Calculated properties

r²SCAN+rVV10 with HSE06 band edges run on AsS (Pbcn, no. 60), Br-on-S substitution, site 8d at 0.13 0.12 0.45 finished: emission width at 300 K (hole capture at charge 0) = 0.37 eV
r²SCAN+rVV10 with HSE06 band edges run on Te2O3F2 (P-1), interstitial Te (remark: further charges may be stable) finished: emission width at 300 K (hole capture at charge +1) = 0.54 eV
r²SCAN with HSE06 band edges run on sinoite (Si2ON2), Mo at an interstitial site (remark: further charges may be stable) finished: emission width at 300 K (electron capture at charge +2) = 0.66 eV
r²SCAN with HSE06 band edges run on Ca4MgSi2N6 (Fddd), Si on Mg's site (remark: further charges may be stable) finished: emission width at 300 K (hole capture at charge 0) = 0.72 eV
r²SCAN with HSE06 band edges run on xenotime TbPO4, Zr-on-Tb substitution finished: emission width at 300 K (hole capture at charge 0) = 0.70 eV
r²SCAN with HSE06 band edges run on rubidium lithium hafnium sulfide (RbLiHfS3) (Cmcm, no. 63), Al-on-Hf substitution finished: emission width at 300 K (electron capture at charge 0) = 0.61 eV
r²SCAN+rVV10 with HSE06 band edges run on Zn4(P2S6)3 (C2/m, no. 12), Br-on-S substitution, site 8j at 0.08 0.35 0.34 finished: emission width at 300 K (hole capture at charge 0) = 0.52 eV
r²SCAN with HSE06 band edges run on β-Ge3N4 (P63/m, no. 176), Ge interstitial (remark: further charges may be stable) finished: emission width at 300 K (hole capture at charge +1) = 0.50 eV
r²SCAN+rVV10 with HSE06 band edges run on magnesium cadmium selenide (MgCdSe2) (P3m1, no. 156), Li-on-Cd substitution finished: emission width at 300 K (electron capture at charge 0) = 0.43 eV
r²SCAN with HSE06 band edges run on RbZn4(BO3)3 (P2/c, no. 13), Zn vacancy, site 4g at 0.49 0.15 0.12 (remark: further charges may be stable) finished: emission width at 300 K (electron capture at charge -1) = 0.79 eV
r²SCAN with HSE06 band edges run on Sc2(CN2)3 (R-3c), Si on N's site (remark: further charges may be stable) finished: emission width at 300 K (hole capture at charge -1) = 0.57 eV
r²SCAN with HSE06 band edges run on yttrium aluminum fluoride (YAlF6) (Fm-3m, no. 225), O-on-F substitution finished: emission width at 300 K (electron capture at charge 0) = 0.87 eV
r²SCAN with HSE06 band edges run on double perovskite Sr2NdTaO6, Ti-on-Ta substitution (remark: further charges may be stable) finished: emission width at 300 K (electron capture at charge 0) = 0.63 eV
r²SCAN with HSE06 band edges run on cadmium beryllium sulfide (CdBeS2) (Pna21, no. 33), F-on-S substitution, site 4a at 0.05 0.6 0.66 (remark: further charges may be stable) finished: emission width at 300 K (hole capture at charge -1) = 0.44 eV
r²SCAN with HSE06 band edges run on Ca3SbBO3 (P63/mmc, no. 194), Li-on-Ca substitution, site 4f at 1/3 2/3 0.61 (remark: further charges may be stable) finished: emission width at 300 K (electron capture at charge 0) = 0.42 eV
r²SCAN with HSE06 band edges run on CaZnOS (P63mc), Ca vacancy finished: emission width at 300 K (electron capture at charge -1) = 0.49 eV